Relaxed structures from a DFT study of these cases:
- C on O's site with added H near the interface of amorphous SiO2 on amorphous InGaZnO4
- C on O's site near the interface of amorphous SiO2 on amorphous InGaZnO4

They can include metastable forms and reference structures, such as a clean host or a free molecule. Learned potentials proposed many of the starting structures, and made any amorphous part.

A periodic cell (CGa20HIn20O149Si35Zn20, charge +1), relaxed in r2SCAN:
246
Lattice="11 0 0 0 11 0 0 0 26.3236" pbc="T T T"
O 6.829 4.621 0.029
O 7.476 10.002 0.03
Si 9.144 10.155 0.002
O 1.489 7.553 0.341
O 9.608 0.612 0.35
O 6.648 1.949 0.356
O 4.582 3.8 0.515
Zn 0.448 5.822 0.538
Ga 6.173 0.212 0.641
Zn 8.748 2.231 0.625
O 2.221 2.418 0.72
O 1.95 10.351 0.71
In 5.27 5.835 0.876
O 9.519 6.174 1.048
O 6.415 7.584 1.142
O 9.778 9.142 1.148
Ga 0.671 9.006 1.544
In 8.366 7.648 1.811
Zn 2.976 3.844 1.958
O 1.074 4.675 2.062
In 1.944 0.972 2.201
O 9.072 3.235 2.231
O 6.215 10.9 2.429
H 0.827 6.673 2.556
O 4.299 5.352 2.682
Ga 10.745 3.627 2.85
C 0.765 7.657 3.025
Zn 5.113 9.423 3.067
O 0.765 10.389 3.053
O 6.037 2.829 3.193
O 3.557 10.653 3.205
O 0.539 2.073 3.388
O 3.206 2.399 3.42
O 2.125 8.081 3.356
Zn 7.892 2.495 3.533
O 8.205 8.542 3.667
Ga 5.612 4.513 3.778
Zn 3.648 6.869 3.794
In 5.018 1.158 3.937
O 7.082 5.617 3.935
Zn 7.544 10.324 3.942
Ga 2.196 9.828 4.199
O 8.602 0.857 4.348
O 5.147 7.971 4.252
Zn 0.751 5.807 4.452
O 10.395 4.448 4.558
In 10.154 8.083 4.597
In 10.712 0.618 4.652
Zn 6.934 7.382 4.942
O 5.949 10.586 5.034
O 2.525 5.995 5.066
Ga 2.626 2.172 5.195
O 1.853 0.492 5.376
In 8.448 4.947 5.429
O 4.859 4.515 5.462
O 7.398 3.128 5.6
O 10.754 9.751 5.626
O 2.824 8.999 5.748
O 8.771 6.974 5.796
O 4.344 1.828 5.904
Zn 4.966 9.177 6.033
O 0.354 6.964 6.157
O 1.95 3.507 6.317
O 10.274 1.795 6.387
Ga 3.302 4.909 6.402
In 8.146 1.33 6.488
Zn 10.948 3.603 6.478
Ga 2.07 7.505 6.582
Ga 5.751 3.455 6.732
O 6.292 7.884 6.93
O 8.27 10.402 7.204
O 9.524 4.774 7.31
In 2.095 10.449 7.285
O 3.22 6.374 7.516
Ga 10.104 6.624 7.519
Zn 10.135 9.751 7.478
O 6.24 1.759 7.61
O 6.683 4.889 7.637
Ga 4.577 0.939 7.673
O 4.332 10.117 7.654
O 4.1 3.832 7.918
Ga 7.589 8.823 7.859
O 2.799 1.24 8.183
O 1.67 8.574 8.179
O 9.29 8.112 8.269
Zn 5.674 6.589 8.37
O 0.362 10.901 8.433
Zn 10.461 1.589 8.471
O 8.591 2.218 8.496
Ga 2.453 2.999 8.47
Ga 8.025 4.033 8.64
O 0.607 3.232 8.754
O 0.46 6.119 8.781
Ga 6.831 1.47 9.464
In 2.355 6.954 9.451
O 4.417 7.643 9.539
O 6.927 9.185 9.549
O 5.058 0.742 9.715
Ga 10.836 4.666 9.689
In 4.826 9.622 9.804
O 6.678 3.305 9.923
Zn 4.888 4.097 9.884
O 9.005 4.923 9.942
Zn 0.955 9.649 10.001
O 3.164 3.032 10.253
O 6.332 6.108 10.419
O 3.552 5.543 10.597
O 2.878 10.128 10.757
O 10.354 10.386 10.842
O 7.716 0.708 10.874
In 8.421 9.633 10.927
In 3.183 1.131 11.014
O 1.413 8.016 11.087
Ga 7.973 5.864 11.227
O 0.592 4.983 11.342
Ga 4.838 6.741 11.338
O 9.811 2.547 11.409
Zn 2.415 4.267 11.551
O 8.996 7.333 11.655
Ga 10.614 0.928 11.85
In 7.781 2.667 11.847
O 1.311 1.637 11.976
O 4.814 8.527 12.04
O 5.732 2.522 12.336
In 0.177 6.924 12.362
Zn 10.608 3.857 12.623
O 7.636 4.661 12.585
In 2.73 8.954 12.74
O 7.612 9.486 12.839
O 3.633 1.125 13.083
O 4.61 5.749 13.088
O 9.947 0.075 13.406
O 2.222 6.885 13.379
Si 5.144 1.556 13.539
O 2.499 4.188 13.475
Ga 5.785 9.218 13.542
O 5.963 0.15 13.646
O 10.238 5.522 13.63
Zn 8.539 7.906 13.567
O 10.436 8.411 13.687
Zn 7.938 0.21 13.752
O 1.391 10.19 13.751
In 5.994 4.245 13.91
Si 3.152 5.65 13.904
In 1.93 2.056 14.008
O 8.24 2.116 14.003
O 10.877 2.702 14.145
Si 10.858 9.907 14.142
O 6.657 7.77 14.404
O 4.089 9.228 14.502
O 5.147 2.554 14.782
Si 9.483 2.568 14.976
Si 9.769 5.475 15.181
O 8.669 6.675 15.405
O 9.097 4.049 15.523
O 3.442 5.685 15.491
O 6.38 5.318 15.553
Si 7.015 6.755 15.634
O 10.373 10.042 15.697
O 2.116 2.05 15.983
O 0.058 5.704 16.107
Si 4.053 9.711 16.072
O 9.728 1.563 16.211
O 5.378 10.62 16.241
O 7.895 10.782 16.44
O 2.741 10.54 16.495
Si 9.502 0.02 16.642
O 4.39 3.756 17.05
Si 3.597 5.14 17.017
Si 2.471 1.023 17.144
O 6.662 7.435 17.052
O 4.227 8.483 17.094
Si 6.506 0.205 17.215
O 6.319 1.804 17.366
O 2.095 4.979 17.625
Si 0.575 5.527 17.617
Si 4.97 2.544 17.917
Si 5.265 7.521 17.876
O 3.796 1.43 18.006
O 4.465 6.129 17.97
O 1.258 0.956 18.212
O 9.918 10.766 18.171
O 0.536 7.01 18.273
O 10.578 4.552 18.451
O 6.433 10.548 18.694
Si 10.903 0.73 19.033
O 10.033 2.08 19.261
O 5.726 8.095 19.329
O 5.38 3.114 19.387
O 2.571 8.109 19.599
Si 10.323 3.589 19.726
Si 1.121 7.389 19.716
Si 5.838 9.632 19.877
O 3.123 4.05 20.337
O 4.31 9.972 20.32
O 0.258 0.056 20.449
O 0.134 8.411 20.49
O 0.655 3.494 20.626
Si 4.698 3.879 20.616
O 1.302 6.031 20.568
O 9.126 4.159 20.685
O 5.265 5.386 20.841
Si 3.3 8.834 20.858
Si 1.769 4.562 21.024
O 6.705 9.838 21.218
Si 0.58 9.743 21.313
O 4.01 7.662 21.746
O 2.148 9.591 21.705
O 4.918 3.038 21.982
Si 4.986 6.412 22.056
Si 8.8 4.005 22.261
O 6.434 6.985 22.448
O 7.509 3.071 22.479
O 1.93 4.622 22.624
O 10.78 9.847 22.695
Si 6.693 10.411 22.747
O 8.856 8.058 22.835
O 6.037 0.885 22.875
Si 6.076 2.486 22.956
O 10.117 3.448 23.02
O 8.5 5.435 23.032
O 8.27 10.623 23.11
Si 7.814 6.904 23.233
O 4.356 5.54 23.305
Si 9.387 9.499 23.379
Si 2.899 5.017 23.829
O 5.968 9.407 23.762
O 5.755 2.991 24.471
Si 10.489 3.49 24.597
O 2.289 6.328 24.584
O 2.913 3.683 24.775
O 0.645 2.409 24.906
O 7.534 6.981 24.851
O 2.799 9.091 24.927
O 2.845 0.893 25.047
O 9.661 9.448 24.969
O 10.816 4.998 25.171
Si 2.185 2.361 25.415
O 9.052 3.247 25.352
Si 2.676 7.574 25.538
In 6.022 8.491 25.545
In 8.667 5.342 25.68
Si 3.051 10.453 25.8
O 4.221 7.267 26.049
Si 5.906 3.281 26.05
O 4.637 10.355 26.321

A periodic cell (CGa20HIn20O149Si35Zn20, charge +1), relaxed in r2SCAN:
246
Lattice="11 0 0 0 11 0 0 0 26.3236" pbc="T T T"
O 7.499 9.984 0.049
Si 9.171 10.124 0.033
O 1.467 7.618 0.285
O 9.632 0.581 0.394
O 6.692 1.942 0.36
Zn 0.341 5.996 0.386
O 4.608 3.748 0.525
Zn 8.791 2.215 0.638
Ga 6.212 0.208 0.653
O 2.171 2.474 0.748
O 2.011 10.378 0.709
In 5.255 5.832 0.859
O 9.453 6.171 0.97
O 6.391 7.575 1.142
O 9.78 9.089 1.17
Ga 0.649 8.837 1.649
In 8.341 7.62 1.835
Zn 3.16 3.722 1.954
O 0.988 4.724 1.975
In 1.903 0.924 2.175
O 9.027 3.254 2.242
H 0.972 5.653 2.438
O 6.207 10.889 2.438
O 4.296 5.321 2.674
Ga 10.685 3.619 2.894
C 0.741 7.4 3.042
O 0.746 10.3 3.041
Zn 5.117 9.389 3.068
O 5.998 2.813 3.2
O 3.551 10.611 3.205
O 0.48 2.036 3.308
O 2.124 8.026 3.289
O 3.17 2.349 3.422
Zn 7.856 2.485 3.546
O 8.145 8.531 3.674
Ga 5.622 4.509 3.795
Zn 3.621 6.841 3.807
In 4.997 1.12 3.941
O 7.091 5.609 3.933
Zn 7.533 10.322 3.952
Ga 2.192 9.757 4.165
O 5.13 7.939 4.261
O 8.591 0.854 4.353
Zn 0.701 5.922 4.474
O 10.418 4.441 4.583
In 10.139 8.123 4.587
In 10.707 0.612 4.655
Zn 6.924 7.375 4.96
O 5.935 10.563 5.041
O 2.517 5.993 5.116
Ga 2.626 2.15 5.219
O 1.833 0.48 5.347
In 8.454 4.951 5.445
O 4.854 4.502 5.469
O 7.397 3.13 5.596
O 2.793 8.978 5.742
O 10.709 9.778 5.667
O 8.764 6.978 5.811
O 4.341 1.807 5.901
Zn 4.945 9.157 6.032
O 0.342 6.989 6.202
O 1.952 3.49 6.329
O 10.272 1.803 6.384
Ga 3.301 4.899 6.42
In 8.146 1.33 6.493
Zn 10.954 3.611 6.497
Ga 2.072 7.483 6.61
Ga 5.75 3.448 6.741
O 6.272 7.873 6.942
O 8.233 10.413 7.248
O 9.521 4.776 7.326
In 2.063 10.439 7.266
Ga 10.086 6.636 7.537
Zn 10.098 9.758 7.513
O 6.232 1.75 7.606
O 6.676 4.883 7.643
O 3.235 6.36 7.551
O 4.312 10.1 7.649
Ga 4.569 0.92 7.673
O 4.1 3.815 7.926
Ga 7.561 8.816 7.876
O 2.785 1.228 8.16
O 1.682 8.574 8.202
O 9.263 8.114 8.297
Zn 5.632 6.577 8.368
O 0.351 10.9 8.444
Zn 10.455 1.591 8.474
O 8.585 2.217 8.496
Ga 2.449 2.982 8.475
Ga 8.016 4.029 8.65
O 0.602 3.232 8.757
O 0.445 6.127 8.805
Ga 6.823 1.457 9.458
In 2.343 6.945 9.475
O 4.404 7.632 9.563
O 6.902 9.166 9.57
O 5.045 0.734 9.706
Ga 10.827 4.664 9.696
In 4.806 9.614 9.803
O 6.67 3.29 9.926
Zn 4.882 4.088 9.897
O 8.995 4.911 9.956
Zn 0.953 9.643 10.006
O 3.154 3.015 10.258
O 6.316 6.083 10.431
O 3.541 5.528 10.612
O 2.872 10.121 10.771
O 7.703 0.694 10.869
In 8.409 9.62 10.932
O 10.345 10.367 10.853
In 3.177 1.121 11.031
O 1.403 8.011 11.106
Ga 7.959 5.852 11.238
O 9.798 2.528 11.416
O 0.581 4.97 11.352
Ga 4.829 6.73 11.351
Zn 2.402 4.25 11.558
O 8.982 7.32 11.667
In 7.767 2.648 11.849
Ga 10.605 0.912 11.858
O 1.301 1.625 11.986
O 4.802 8.513 12.056
O 5.718 2.507 12.342
In 0.166 6.913 12.373
Zn 10.588 3.846 12.627
O 7.63 4.642 12.593
In 2.721 8.941 12.752
O 7.604 9.479 12.848
O 3.622 1.116 13.1
O 4.603 5.736 13.099
O 9.94 0.065 13.419
O 2.213 6.87 13.39
O 2.492 4.173 13.483
Ga 5.776 9.209 13.55
Si 5.135 1.546 13.55
O 10.227 5.512 13.638
Zn 8.529 7.898 13.575
O 5.954 0.14 13.656
O 10.426 8.4 13.7
Zn 7.93 0.198 13.772
O 1.383 10.179 13.762
In 5.989 4.235 13.918
Si 3.144 5.635 13.912
In 1.916 2.048 14.019
O 8.23 2.107 14.011
O 10.867 2.697 14.152
Si 10.851 9.896 14.153
O 6.648 7.763 14.414
O 4.078 9.219 14.513
O 5.145 2.546 14.792
Si 9.473 2.562 14.983
Si 9.76 5.468 15.189
O 8.661 6.666 15.415
O 9.089 4.041 15.534
O 3.433 5.671 15.5
O 6.371 5.309 15.562
Si 7.006 6.745 15.642
O 10.37 10.034 15.71
O 2.104 2.039 15.995
O 0.05 5.702 16.113
Si 4.042 9.703 16.081
O 9.722 1.558 16.218
O 5.366 10.613 16.248
O 7.888 10.778 16.431
O 2.729 10.529 16.507
Si 9.494 0.015 16.647
Si 3.588 5.128 17.024
O 4.382 3.745 17.063
O 6.654 7.424 17.061
O 4.219 8.474 17.102
Si 6.501 0.196 17.214
Si 2.459 1.012 17.155
O 6.311 1.794 17.374
O 2.085 4.968 17.632
Si 0.57 5.528 17.622
Si 4.961 2.53 17.926
Si 5.255 7.511 17.882
O 3.787 1.417 18.015
O 4.452 6.12 17.978
O 1.247 0.946 18.226
O 9.898 10.77 18.18
O 0.543 7.013 18.275
O 10.566 4.564 18.461
O 6.443 10.531 18.689
Si 10.886 0.731 19.042
O 10.026 2.088 19.266
O 5.717 8.085 19.336
O 5.371 3.095 19.399
O 2.575 8.131 19.593
Si 10.304 3.599 19.731
Si 1.133 7.397 19.714
Si 5.849 9.622 19.878
O 3.096 4.003 20.328
O 4.328 9.98 20.33
O 0.23 0.058 20.461
O 0.142 8.409 20.496
Si 4.671 3.859 20.618
O 1.333 6.038 20.564
O 0.622 3.516 20.65
O 9.095 4.167 20.681
O 5.212 5.375 20.835
Si 3.302 8.852 20.855
Si 1.764 4.561 21.025
O 6.733 9.823 21.209
Si 0.576 9.746 21.317
O 3.998 7.672 21.746
O 2.149 9.615 21.696
O 4.893 3.031 21.993
Si 4.974 6.421 22.041
Si 8.774 4.004 22.256
O 6.441 6.984 22.376
O 7.484 3.073 22.476
O 1.947 4.627 22.624
O 10.788 9.834 22.708
Si 6.707 10.397 22.737
O 6.038 0.867 22.845
O 8.859 8.053 22.842
Si 6.058 2.466 22.947
O 10.088 3.435 23.009
O 8.474 5.431 23.045
O 8.278 10.617 23.122
Si 7.79 6.916 23.211
O 4.365 5.569 23.317
Si 9.395 9.491 23.394
O 5.983 9.385 23.744
Si 2.895 5.068 23.83
O 5.743 2.944 24.473
O 2.272 6.404 24.534
Si 10.49 3.502 24.577
O 2.905 3.769 24.823
O 7.476 6.985 24.821
O 0.666 2.446 24.888
O 2.837 9.152 24.907
O 9.674 9.434 24.984
O 2.895 0.969 25.078
O 10.788 5.036 25.094
Si 2.194 2.42 25.438
O 9.076 3.241 25.368
Si 2.679 7.636 25.502
In 6.012 8.509 25.549
In 8.619 5.334 25.604
Si 3.089 10.506 25.804
Si 5.927 3.251 26.042
O 4.2 7.278 26.045
O 6.803 4.622 26.312
O 4.687 10.378 26.289

A periodic cell (CGa20HIn20O149Si35Zn20, charge +1), relaxed in r2SCAN:
246
Lattice="11 0 0 0 11 0 0 0 26.3236" pbc="T T T"
O 6.83 4.61 0.09
Si 9.004 9.929 0.181
O 6.641 1.925 0.385
O 1.571 7.438 0.362
Zn 8.748 1.997 0.496
O 4.577 3.782 0.519
Ga 6.138 0.185 0.661
O 9.417 0.334 0.825
O 2.282 2.395 0.752
In 5.18 5.831 0.833
Zn 0.347 5.884 0.781
O 2.015 10.313 0.751
O 9.358 8.699 1.141
O 6.202 7.624 1.239
O 9.323 5.833 1.32
Ga 1.3 8.741 1.797
H 8.864 4.265 1.896
Zn 3.026 3.826 2.003
O 1.109 4.627 2.133
In 8.101 7.363 2.078
In 1.975 0.935 2.218
O 9.066 3.322 2.166
O 6.131 10.782 2.433
O 4.314 5.378 2.687
Zn 4.856 9.25 2.721
O 2.902 8.41 2.826
Ga 10.826 3.55 2.915
C 0.255 7.481 2.976
O 6.028 2.864 3.13
O 0.899 10.231 3.14
O 0.361 1.875 3.171
O 3.641 10.868 3.264
O 3.113 2.479 3.466
Zn 7.851 2.481 3.554
Ga 5.639 4.554 3.753
O 7.14 5.67 3.806
Zn 3.748 6.945 3.839
O 8.056 8.528 3.795
Zn 7.509 10.339 3.82
Zn 0.85 5.874 3.946
In 5.093 1.19 3.992
O 8.628 0.871 4.222
Ga 2.392 9.841 4.172
O 5.197 8.162 4.355
O 10.45 4.451 4.514
In 10.717 0.571 4.666
In 10.011 8.154 4.664
O 2.475 6.058 4.944
Zn 6.892 7.411 5.066
Ga 2.649 2.19 5.242
O 6.243 10.893 5.25
O 1.836 0.534 5.391
O 4.878 4.619 5.436
In 8.487 4.934 5.399
O 7.377 3.159 5.525
O 2.711 8.978 5.713
O 10.492 9.818 5.724
O 4.364 1.901 5.905
O 8.694 6.929 5.854
Zn 5.127 9.335 6.003
O 0.256 7.007 6.085
O 10.189 1.832 6.313
O 1.945 3.551 6.303
Ga 3.255 4.974 6.316
In 8.009 1.231 6.375
Zn 10.948 3.626 6.434
Ga 1.939 7.518 6.55
Ga 5.711 3.517 6.734
O 6.301 7.947 7.004
O 9.527 4.766 7.294
In 2.096 10.473 7.279
O 3.096 6.397 7.451
Ga 10.069 6.636 7.488
O 6.225 1.844 7.594
O 6.685 4.917 7.629
Zn 10.094 9.815 7.621
O 4.317 10.155 7.573
O 8.208 10.537 7.56
Ga 4.596 0.974 7.698
O 4.084 3.91 7.89
Ga 7.586 8.85 7.968
O 2.815 1.286 8.16
O 1.624 8.612 8.174
O 9.283 8.121 8.288
Zn 10.423 1.634 8.376
Ga 2.456 3.048 8.448
Zn 5.724 6.606 8.414
O 0.388 10.979 8.438
O 8.569 2.232 8.453
Ga 8.021 4.034 8.617
O 0.607 3.257 8.732
O 0.43 6.151 8.757
Ga 6.912 1.46 9.404
In 2.332 6.969 9.417
O 4.392 7.644 9.507
O 5.103 0.722 9.665
Ga 10.819 4.688 9.659
O 6.895 9.069 9.668
In 4.819 9.618 9.799
O 6.684 3.296 9.915
Zn 4.901 4.106 9.88
O 8.986 4.947 9.918
Zn 0.956 9.662 9.989
O 3.177 3.047 10.237
O 6.289 6.076 10.425
O 3.512 5.56 10.584
O 2.88 10.144 10.73
O 10.346 10.375 10.827
O 7.715 0.701 10.873
In 3.162 1.146 10.988
In 8.412 9.636 10.97
O 1.41 8.026 11.083
Ga 7.95 5.857 11.22
O 0.565 4.992 11.323
Ga 4.797 6.739 11.336
O 9.781 2.559 11.403
Zn 2.389 4.272 11.534
O 8.97 7.322 11.67
Ga 10.59 0.938 11.813
In 7.749 2.662 11.833
O 1.288 1.647 11.951
O 4.782 8.521 12.038
O 5.704 2.528 12.332
In 0.159 6.928 12.348
Zn 10.585 3.864 12.613
O 7.621 4.658 12.584
In 2.705 8.955 12.735
O 7.599 9.483 12.881
O 3.603 1.127 13.062
O 4.579 5.74 13.083
O 9.925 0.085 13.377
O 2.197 6.885 13.38
Si 5.111 1.555 13.527
O 2.465 4.184 13.462
Ga 5.759 9.214 13.543
O 5.931 0.15 13.628
O 10.246 5.526 13.643
Zn 8.522 7.891 13.581
O 10.422 8.421 13.671
O 1.372 10.208 13.738
Zn 7.911 0.218 13.763
In 5.969 4.239 13.901
Si 3.121 5.643 13.899
In 1.899 2.047 13.998
O 8.212 2.119 14.007
O 10.853 2.704 14.137
Si 10.836 9.922 14.119
O 6.608 7.752 14.4
O 4.058 9.23 14.502
O 5.107 2.55 14.774
Si 9.461 2.572 14.971
Si 9.751 5.479 15.183
O 8.638 6.674 15.386
O 9.079 4.053 15.522
O 3.407 5.676 15.489
O 6.357 5.301 15.553
Si 6.981 6.743 15.627
O 10.35 10.056 15.675
O 2.079 2.036 15.979
O 0.012 5.721 16.146
Si 4.028 9.711 16.072
O 9.705 1.571 16.212
O 5.357 10.616 16.23
O 7.876 10.783 16.435
O 2.719 10.538 16.509
Si 9.484 0.025 16.633
Si 3.566 5.14 17.017
O 6.638 7.421 17.05
O 4.364 3.759 17.054
O 4.207 8.485 17.096
Si 6.484 0.204 17.204
Si 2.444 1.023 17.151
O 6.296 1.803 17.347
O 2.066 4.977 17.634
Si 0.543 5.517 17.646
Si 4.954 2.544 17.91
Si 5.242 7.52 17.875
O 3.774 1.436 18.006
O 4.433 6.132 17.97
O 1.238 0.958 18.234
O 9.902 10.759 18.16
O 0.502 6.986 18.334
O 10.559 4.523 18.478
O 6.402 10.552 18.685
Si 10.882 0.704 19.048
O 10.004 2.049 19.305
O 5.709 8.098 19.327
O 5.397 3.11 19.375
O 2.547 8.096 19.635
Si 10.32 3.559 19.754
Si 1.11 7.355 19.77
Si 5.822 9.635 19.876
O 3.147 4.005 20.337
O 4.296 9.966 20.337
O 0.227 10.996 20.452
O 0.672 3.44 20.621
Si 4.726 3.873 20.61
O 1.325 5.984 20.598
O 0.124 8.351 20.58
O 9.163 4.157 20.755
O 5.263 5.393 20.83
Si 3.288 8.831 20.883
Si 1.787 4.505 21.02
O 6.709 9.856 21.204
Si 0.558 9.713 21.361
O 2.136 9.583 21.737
O 4.018 7.661 21.763
O 4.986 3.05 21.982
Si 4.991 6.407 22.057
Si 8.834 4.013 22.329
O 7.569 3.045 22.548
O 6.45 6.958 22.459
O 1.946 4.52 22.62
Si 6.683 10.395 22.748
O 10.771 9.849 22.75
O 6.041 0.879 22.901
Si 6.111 2.478 22.978
O 8.866 8.062 22.974
O 10.159 3.509 23.114
O 8.498 5.435 23.118
O 8.251 10.608 23.143
O 4.354 5.518 23.293
Si 7.801 6.91 23.293
Si 9.391 9.528 23.485
O 5.924 9.367 23.711
Si 2.897 4.991 23.808
O 5.785 2.994 24.495
O 2.23 6.321 24.482
Si 10.507 3.53 24.695
O 2.92 3.685 24.798
O 7.476 6.963 24.91
O 2.74 9.071 24.921
O 2.815 0.876 25.049
O 0.647 2.44 25.009
O 9.684 9.574 25.068
O 10.77 5.038 25.322
O 9.074 3.214 25.434
Si 2.21 2.36 25.454
Si 2.66 7.525 25.462
In 5.968 8.499 25.531
In 8.642 5.359 25.7
Si 3.032 10.431 25.788
O 4.22 7.206 25.891
Si 5.915 3.269 26.079
O 7.346 10.009 26.229
O 4.611 10.32 26.306

A periodic cell (CGa20HIn20O149Si35Zn20, charge +1), relaxed in r2SCAN:
246
Lattice="11 0 0 0 11 0 0 0 26.3236" pbc="T T T"
O 6.793 4.596 0.05
Si 8.978 9.864 0.197
O 6.647 1.905 0.398
O 1.59 7.419 0.355
O 4.567 3.74 0.528
Ga 6.152 0.169 0.66
Zn 8.815 2.006 0.652
Zn 0.492 5.786 0.68
O 2.26 2.388 0.76
In 5.145 5.801 0.805
O 2.023 10.301 0.751
O 9.389 0.26 0.859
O 9.266 8.577 1.119
O 6.125 7.614 1.241
O 9.22 5.801 1.327
H 9.036 4.9 1.743
Ga 1.327 8.74 1.805
Zn 3.027 3.813 2.02
O 1.092 4.611 2.121
In 1.995 0.93 2.232
O 9.092 3.306 2.154
In 7.966 7.357 2.159
O 6.138 10.768 2.432
O 4.313 5.372 2.678
Zn 4.855 9.251 2.727
O 2.912 8.411 2.832
Ga 10.771 3.521 2.897
C 0.26 7.503 2.974
O 6.057 2.877 3.137
O 0.911 10.24 3.143
O 0.463 1.913 3.268
O 3.653 10.868 3.272
O 3.168 2.477 3.466
Zn 7.912 2.521 3.492
Ga 5.659 4.565 3.74
O 7.152 5.72 3.757
Zn 3.76 6.942 3.844
O 8.061 8.566 3.833
Zn 7.51 10.375 3.836
Zn 0.848 5.869 3.909
In 5.106 1.212 3.99
O 8.633 0.893 4.247
Ga 2.397 9.855 4.189
O 5.207 8.157 4.357
O 10.461 4.468 4.503
In 10.724 0.584 4.683
In 10.022 8.171 4.668
O 2.466 6.055 4.923
Zn 6.896 7.439 5.112
Ga 2.652 2.197 5.232
O 6.228 10.905 5.254
O 1.86 0.531 5.403
O 4.899 4.661 5.426
In 8.512 4.944 5.373
O 7.379 3.199 5.524
O 2.732 8.977 5.718
O 10.528 9.824 5.734
O 8.696 6.934 5.848
O 4.371 1.93 5.907
Zn 5.114 9.349 5.998
O 0.253 7.019 6.086
O 10.203 1.853 6.323
O 1.952 3.559 6.294
Ga 3.259 4.986 6.301
In 8.018 1.27 6.375
Zn 10.959 3.648 6.421
Ga 1.933 7.531 6.551
Ga 5.721 3.544 6.726
O 6.3 7.972 7.016
O 9.531 4.78 7.291
In 2.105 10.486 7.292
O 3.085 6.403 7.442
Ga 10.069 6.647 7.492
O 8.218 10.559 7.547
O 6.234 1.868 7.593
O 6.682 4.939 7.646
Zn 10.101 9.835 7.626
O 4.321 10.175 7.575
Ga 4.603 0.997 7.689
O 4.089 3.93 7.882
Ga 7.589 8.88 7.97
O 2.824 1.302 8.167
O 1.627 8.625 8.177
O 9.282 8.139 8.28
Zn 10.433 1.655 8.378
Ga 2.464 3.066 8.442
Zn 5.738 6.621 8.426
O 0.394 10.995 8.447
O 8.575 2.25 8.456
Ga 8.027 4.051 8.615
O 0.617 3.277 8.732
O 0.429 6.171 8.764
Ga 6.917 1.476 9.404
In 2.338 6.98 9.415
O 4.397 7.657 9.504
O 5.111 0.738 9.662
Ga 10.825 4.702 9.661
O 6.898 9.089 9.669
In 4.821 9.634 9.791
O 6.69 3.31 9.919
Zn 4.908 4.121 9.87
O 8.991 4.96 9.921
Zn 0.96 9.671 9.993
O 3.186 3.063 10.234
O 6.295 6.094 10.436
O 3.516 5.574 10.583
O 2.884 10.156 10.725
O 10.349 10.38 10.831
O 7.722 0.714 10.873
In 3.166 1.159 10.978
In 8.415 9.648 10.974
O 1.417 8.035 11.087
Ga 7.956 5.865 11.226
O 0.57 5.001 11.326
Ga 4.799 6.75 11.341
O 9.789 2.569 11.407
Zn 2.396 4.282 11.532
O 8.976 7.33 11.675
Ga 10.593 0.945 11.813
In 7.756 2.674 11.834
O 1.293 1.654 11.949
O 4.782 8.53 12.041
O 5.712 2.533 12.338
In 0.163 6.935 12.35
Zn 10.598 3.869 12.618
O 7.625 4.667 12.589
In 2.706 8.963 12.734
O 7.599 9.489 12.883
O 3.606 1.131 13.055
O 4.577 5.745 13.087
O 9.928 0.091 13.377
O 2.197 6.89 13.385
Si 5.112 1.559 13.528
O 2.464 4.187 13.462
Ga 5.759 9.219 13.546
O 5.931 0.154 13.637
O 10.253 5.531 13.648
Zn 8.525 7.899 13.584
O 10.426 8.428 13.674
O 1.375 10.218 13.739
Zn 7.911 0.226 13.759
In 5.967 4.241 13.899
Si 3.119 5.645 13.901
In 1.904 2.045 13.997
O 8.214 2.124 14.008
O 10.857 2.706 14.143
Si 10.839 9.929 14.119
O 6.609 7.757 14.401
O 4.056 9.23 14.504
O 5.099 2.554 14.775
Si 9.463 2.574 14.974
Si 9.751 5.482 15.186
O 8.637 6.677 15.386
O 9.081 4.055 15.524
O 3.402 5.67 15.493
O 6.355 5.302 15.552
Si 6.979 6.744 15.625
O 10.353 10.063 15.676
O 2.072 2.026 15.982
Si 4.024 9.705 16.074
O 9.701 1.573 16.218
O 0.007 5.723 16.156
O 5.355 10.607 16.236
O 7.876 10.779 16.438
O 2.714 10.53 16.516
Si 9.483 0.026 16.635
Si 3.561 5.132 17.019
O 4.361 3.752 17.06
O 6.634 7.417 17.05
O 4.201 8.476 17.096
Si 6.483 0.196 17.207
Si 2.438 1.015 17.155
O 6.293 1.795 17.348
O 2.06 4.966 17.638
Si 0.538 5.511 17.653
Si 4.951 2.534 17.91
Si 5.237 7.511 17.874
O 3.77 1.429 18.009
O 4.427 6.125 17.972
O 1.236 0.951 18.245
O 9.9 10.753 18.161
O 0.504 6.977 18.348
O 10.551 4.518 18.486
O 6.402 10.544 18.688
Si 10.878 0.693 19.055
O 9.997 2.039 19.312
O 5.703 8.087 19.327
O 5.398 3.096 19.378
O 2.551 8.092 19.645
Si 10.31 3.549 19.758
Si 1.118 7.345 19.781
Si 5.828 9.622 19.877
O 3.138 3.971 20.333
O 4.307 9.959 20.354
O 0.217 10.981 20.46
O 0.659 3.432 20.627
Si 4.717 3.851 20.611
O 1.342 5.973 20.606
O 0.13 8.334 20.598
O 9.152 4.144 20.765
O 5.24 5.375 20.832
Si 3.292 8.826 20.893
Si 1.786 4.485 21.018
O 6.729 9.83 21.199
Si 0.557 9.702 21.373
O 2.137 9.581 21.744
O 4.017 7.652 21.774
O 4.977 3.031 21.985
Si 4.983 6.391 22.06
Si 8.824 3.989 22.337
O 6.452 6.923 22.454
O 7.554 3.032 22.561
O 1.945 4.489 22.619
Si 6.689 10.368 22.743
O 10.772 9.83 22.765
O 6.041 0.851 22.881
Si 6.098 2.447 22.981
O 8.869 8.037 22.977
O 10.146 3.479 23.124
O 8.494 5.408 23.147
O 8.251 10.579 23.161
O 4.342 5.506 23.298
Si 7.796 6.896 23.299
Si 9.394 9.502 23.503
O 5.921 9.335 23.694
Si 2.884 4.979 23.806
O 5.757 2.942 24.5
O 2.198 6.311 24.465
Si 10.486 3.464 24.706
O 2.899 3.691 24.818
O 7.471 6.945 24.915
O 2.737 9.067 24.911
O 0.65 2.401 25.004
O 2.83 0.872 25.057
O 9.684 9.527 25.087
O 10.74 4.987 25.339
O 9.065 3.137 25.448
Si 2.658 7.518 25.434
Si 2.21 2.347 25.463
In 5.951 8.484 25.524
In 8.597 5.281 25.637
O 4.215 7.173 25.838
Si 3.039 10.421 25.789
Si 5.905 3.226 26.084
O 7.329 9.973 26.215
O 4.616 10.302 26.3
